DFT results

We ran transition-state theory on RPBE//r2SCAN+rVV10 on the etch step *AlBr + *Br → AlBr2(g) (the Al is an adatom, and takes Br from the terrace) on NiAl(110) with 1.1 Br per nm² on its terrace (A = 0.92 nm² per surface cell) (remark: not checked against measurements; a higher saddle may lie on the way; the products lie above the transition state) and found that its log10 of the rate constant of crossing the barrier in s⁻¹ (25 °C) is 11.3, its log10 of the rate constant of crossing the barrier in s⁻¹ (250 °C) is 11.8 and its log10 of the rate constant of crossing the barrier in s⁻¹ (600 °C) is 12.1.
When the reaction 2 NH* → NH2* + N* on Hf/N-terminated HfN(100) is calculated with optB88-vdW//rev-vdW-DF2 (remark: not checked against measurements; the program warned about an electronic state), the reaction energy (each species adsorbed separately) is 0.39 eV.
We ran transition-state theory on ωB97M-V//r2SCAN+rVV10 on the ligand transfer O* + TiF4 → O-TiF3* + F*, which hands F to a top Hf atom (originally bonded to 5 O) on bare a-HfO2 (A = 1.19 nm² per surface cell) (remark: not checked against measurements; a higher saddle may lie on the way; a ligand has nearly transferred in the adsorbed state; one patch of a glass that a learned potential made) and found that its log10 of the rate constant of crossing the barrier in s⁻¹ (from the adsorbed state, 150 °C) is 0.4, its log10 of the rate constant of crossing the barrier in s⁻¹ (from the adsorbed state, 250 °C) is 2.8 and its log10 of the rate constant of crossing the barrier in s⁻¹ (from the adsorbed state, 350 °C) is 4.4.
We ran r2SCAN with semicore states on an In atom (bonded to 5 O at 2.06 to 2.19 Å) in a-In–Ga–Zn–O with cation ratio In:Ga:Zn = 2:1:2 (defect-free, melt-quenched sample 3) (remark: such values missed their lab check, which had only other elements; a learned potential made the glass) and found that its quadrupole coupling C_Q of ¹¹⁵In is 290 MHz.
We ran PBEsol (partly with r2SCAN force constants) + T-matrix and Boltzmann transport on O on C's site in C in Fd-3m (charge +1, 1 unpaired electron, no free-carrier scattering, 1e20 defects/cm³) (remark: the same calculation in r2SCAN missed its lab check on dopants that give free carriers; leaves out scattering by the defect's spin or reorientation; from a small supercell, whose images affect the defect strongly) and found that its lattice thermal conductivity at 200 K is 1840 W/(m K), its lattice thermal conductivity at 400 K is 634 W/(m K) and its lattice thermal conductivity at 600 K is 487 W/(m K).
When C_{i} migration in anatase TiO2 in I41/amd, tetragonal (path: the lowest for long-range travel, charge +4) is calculated with r2SCAN (remark: not checked against measurements), the migration barrier at a hydrostatic volume change of -1.5% is 1.374 eV, the migration barrier at a hydrostatic volume change of +1.5% is 1.325 eV, the migration barrier at -2% biaxial strain in the (001) plane is 1.465 eV, the migration barrier at +2% biaxial strain in the (001) plane is 1.212 eV, the migration barrier at -1% strain under uniaxial stress along [100] in the most favourable orientation is 1.380 eV and the migration barrier at +1% strain under uniaxial stress along [100] in the most favourable orientation is 1.335 eV.
When gaseous TiEtCl⁻ (quartet, rearranged, anion of: chloro(ethyl)titanium) is calculated with ωB97X-D3(BJ) (remark: a ground state's spin is unsure), the zero-point energy is 1.709 eV.
When single Ni atom on freestanding pristine monolayer WS2 in the 1H phase (in its adsorbed configuration) is calculated with r2SCAN+rVV10 (remark: this method missed its lab check), the distance from the sheet's mid-plane is 2.50 Å.
When single Cu atom on freestanding graphene with a H-terminated four-atom hole (one C and its three neighbours), one H on each of 6 rim atoms is calculated with rev-vdW-DF2 on r2SCAN+rVV10 geometries (remark: the same calculation in r2SCAN+rVV10 missed its lab check), the binding energy (at its deepest site, against the free atom, positive if bound) is 1.47 eV, the energy relative to the free atom (at the transition state for passing through) is -0.48 eV, the energy relative to an adatom on the pristine sheet (at its deepest site) is -1.08 eV and the energy relative to an adatom on the pristine sheet (at the transition state for passing through) is -0.10 eV.
When the gas-phase ion-pair formation e⁻ + Si(NMe2)(OEt) → Si(OEt)⁺ + NMe2⁻ + e⁻ is calculated with ωB97M-V//ωB97X-D3(BJ) (remark: not checked against measurements), the thermochemical threshold energy at 0 K is 9.44 eV.
We ran rev-vdW-DF2//r2SCAN+rVV10 on thiophene adsorbed on β-Si3N4(0001) with 6.0 F and 6.0 NH per nm² (intact molecule, surface coverage 0.67 nm^-2) (remark: not checked against measurements) and found that its adsorption energy (negative if bound) is -0.41 eV.
We ran rev-vdW-DF2//r2SCAN+rVV10 on trimethoxy(propyl)silane adsorbed on bare platinum(111) (slab cell with a surface area of 1.07 nm²) (remark: this method missed its lab check on desorption; its electronic state is in doubt) and found that its molecular adsorption energy (negative if bound) is -1.08 eV.
When a Ga atom (neighbours O at 1.81, 1.83, 1.86 and 1.91 Å; nearest metal Ga at 3.02 Å; 2.25 Å from the defect) at an O vacancy (charge +1; the missing O was bonded to 3 Ga; nearest metals Ga at 1.9 Å, Ga at 2.3 Å, Ga at 2.5 Å, Ga at 2.7 Å and Ga at 2.9 Å) in amorphous Ga2O3 is calculated with LAK on r2SCAN geometries (remark: a learned potential made the glass; the structure isn't a minimum in HSE06; this form is never the stable one in HSE06), the net s spin on the atom (in its PAW sphere) is 0.002 electrons, the net p spin on the atom (in its PAW sphere) is 0.001 electrons and the net d spin on the atom (in its PAW sphere) is 0.001 electrons.
When the initial uptake of HfCl4 after the inhibitor 3-hexyne (100 Pa; a layer with a one-molecule gap in each cell wherever it stays) on bare W(110) versus amorphous Si3N4 with 4.3 NH2 and 4.3 NH per nm² (precursor at 10 Pa) is calculated with transition-state theory on r2SCAN+rVV10 (no better than guessing on published processes) (remark: this method missed its lab check on sticking probabilities; first steps on ideal surfaces, not a film's selectivity; one patch of a glass that a learned potential made; the slab has a lower form; this approach missed its lab check on selectivity; uptake on Si3N4 may be too high; uptake on W(110) is rough), the log10 of the uptake rate on W(110) over that on Si3N4 (150 °C) is -0.3, the log10 of the uptake rate on W(110) over that on Si3N4 (250 °C) is -1.0 and the log10 of the uptake rate on W(110) over that on Si3N4 (350 °C) is -1.9.
We ran r2SCAN-D4//ωB97X-D3(BJ) on gaseous Ti(OEt)3⁻ (singlet, anion of: triethoxotitanium) and found that its electronic energy of the triplet relative to the singlet is 0.26 eV.
When the reaction AlCl3(g) + SiH4(g) → Al(SiH3)Cl2(g) + HCl(g) is calculated with ωB97X-D3(BJ), the activation entropy at 298 K and 1 bar (from separated reactants, singlet path) is -122.1 J/(mol K) and the zero-point contribution to the activation enthalpy (from separated reactants, singlet path) is -4.3 kJ/mol.
When aqueous [Ti(C2H4NO2)2(OH)2] (octahedral, singlet, ligand bound by 2 amine N and 2 carboxyl O; ligand, in any protonation state: glycinate) is calculated with ωB97M-V/SMD//B3LYP-D4 with 12 explicit outer waters, the total intrinsic atomic orbital charge on the outer waters is 0.02 e.
We ran RPBE on rescaled PBEsol geometries on a freestanding 1.2-nm-thick (110)-oriented thin film of AlCo in Pm-3m, cubic (slab of 6 atomic layers, ordered Cl adlayer (8.9 atoms/nm²) on the top surface) (remark: not checked against measurements; the adsorbed atoms are so close that they probably repel and overlap) and found that its adsorption energy per Cl atom (against ½ Cl2, negative if bound, without zero-point energy) is -1.40 eV.
We ran HSE06 on C_{N} in BN in F-43m, cubic (energetically preferred configuration in each charge state) (remark: not checked against measurements) and found that its isotropic principal value of the elastic dipole (positive if it expands the crystal) (charge +1, Fermi level at the valence band top) is 8.3 eV.
We ran r2SCAN ΔSCF on an O atom (of a hydroxyl; neighbours Ga at 1.94 Å (which has 5 O), In at 2.33 Å (6 O), In at 2.62 Å (4 O); H at 1.012 Å; 1.01 Å from the defect) at interstitial H (charge -1; as a hydroxyl; nearest metals Ga at 2.4 Å, In at 2.5 Å, Ga at 2.6 Å, In at 2.6 Å and In at 2.7 Å) in amorphous In-Ga oxide (In:Ga = 2:1) (remark: a learned potential made the glass; metals trap two of the electrons, and in HSE06 such forms are almost never as stable as charge +1; without the cell's charged background, about 0.2 eV higher per unit of positive charge) and found that its core-level O 1s binding-energy shift (relative to its element's mean in the defect-free film) is 0.48 eV.
We ran HISS on Se_{Ge} in Ge (spin magnetic moments of 1 and 0 μB in charge states +1 and 0, respectively) (remark: this method missed its lab check) and found that its transition level above valence band (+1/0) is 0.82 eV and its transition level below conduction band (+1/0) is 0.24 eV. In experiments on Ge (Fd-3m), the defect level below the conduction band is 0.28 eV (for Se, 300 K, donor).
When a SrTiO3-based perovskite alloy with 4 La on the Sr sublattice and 4 Sc on the Ti sublattice per 8 formula units (monodomain at 0 K and constant strain, one unstressed quasi-random configuration, SG P1, pseudocubic lattice parameters a ≤ b ≤ c) is calculated with PBEsol (remark: the same calculation in r2SCAN+rVV10 missed its lab check; the cell is polar, so this may be a frozen ferroelectric's response; omits the quantum motion that keeps real SrTiO3 non-polar), the lowest principal static permittivity is 46.6, the middle principal static permittivity is 46.7 and the highest principal static permittivity is 56.6.
We ran transition-state theory on rev-vdW-DF2//r2SCAN+rVV10 on the reaction O-H* + Ru(EtCp)2 → O-Ru(EtCp)* + EtCpH (Ru(EtCp)2 = bis(ethylcyclopentadienyl)ruthenium) on wurtzite-type CoO(0001) surface with a bridging OH coverage of 5.7 nm⁻² (model of the native oxide of Co) (cell footprint 1.40 nm², gas pressure set to 10 Pa) (remark: this method missed its lab check on sticking probabilities; this method nearly closes the oxide's gap) and found that its log10 of the rate constant of the reaction from the adsorbed state in s⁻¹ (250 °C) is -3.5.
We ran LAK on r2SCAN geometries on an O atom (neighbours Ga at 1.98 Å (which has 5 O), In at 2.11 Å (5 O), In at 2.31 Å (5 O), In at 2.33 Å (4 O); 2.78 Å from the defect) at an O vacancy (charge +1; the missing O was bonded to 2 In and 1 Ga; nearest metals In at 2.0 Å, In at 3.0 Å, Ga at 3.1 Å, Ga at 3.2 Å and Ga at 3.3 Å) in In-Ga-O in the amorphous phase (In:Ga at. ratio 1:1) (remark: a learned potential made the glass; this form is never the stable one in HSE06) and found that its net s spin on the atom (in its PAW sphere) is 0.008 electrons and its net p spin on the atom (in its PAW sphere) is 0.057 electrons.